Calculated properties

- Lu2ZrO5 (space group P-1): DFT (r2SCAN) theoretical minimum direct energy gap 4.32 eV